| compound | system | theory | remark | net Si loading per cycle at T = 100 °C [atoms/nm²] | net Ti loading per cycle at T = 100 °C [atoms/nm²] | net Si loading per cycle at T = 200 °C [atoms/nm²] | net Ti loading per cycle at T = 200 °C [atoms/nm²] |
|---|---|---|---|---|---|---|---|
| thermal ALD of TiSi2 on Si-terminated C54-TiSi2(111) from TiF4, then SiH3N(CH3)2 | doses: 10 Pa for 2 s then 100 Pa for 10 s, with 5 s purges | a mean-field microkinetic model on optB88-vdW//rev-vdW-DF2 (worse than guessing on published processes) | this model missed its lab check; some by-products' volatility is assumed; saturation is unsure, as dense layers rebuild the surface; no growth of TiSi2, with solid SiC favoured; that may be false, as this functional puts deposition too far uphill | 0.00 | 0.00 | 0.00 | 0.00 |